r2SCAN+rVV10 predicts that an F atom (in F4Mo; bonded to Mo) of reacted MoF6 (split into F4Mo (on W) and 2 × F (on W)) on bare W(110) (coverage 0.88 per nm²) (remark: other products may be lower) has a bond distance R(F–Mo) of 1.88 Å and a perpendicular height above the outermost heavy atom of the adsorbate-free substrate of 3.2 Å. r2SCAN+rVV10 predicts that an F atom (in F5Mo; bonded to Mo, and to 2 Hf of the surface) of the adsorbed product of the step MoF6 → MoF5* + F* on bare (-111) surface of monoclinic HfO2 (coverage 0.76 per nm²) (remark: the product may have lower forms) has a bond distance R(F–Mo) of 2.08 Å, a closest F–Hf contact distance to the surface of 2.35 Å, a length of the longest bond from fluorine to surface hafnium of 2.61 Å and a perpendicular height above the outermost heavy atom of the adsorbate-free substrate of 0.6 Å. r2SCAN+rVV10 predicts that an F atom (in F5Mo; bonded to Mo) of the adsorbed product of the step MoF6 → MoF5* + F* on pristine Ru(0001) (coverage 0.99 per nm²) (remark: the product may have lower forms) has a bond distance R(F–Mo) of 1.84 Å and a perpendicular height above the outermost heavy atom of the adsorbate-free substrate of 3.4 Å.